Calculated properties

Formula & Symmetry & System & Functional & Remark & Defect–defect interaction energy (negative if attractive) [eV] \\
\hline
Mg6Cd9Bi2Se13 & Cm & far pair & PBEsol+D3(BJ) & doubtful: it includes the strain energy of another functional's geometry & 0.005 \\
Rb$_9$BaCu$_2$Sb$_4$ & Cm, no. 8 & small pair separation & DFT (r2SCAN) & doubtful: it includes the strain energy of another functional's geometry & -0.522 \\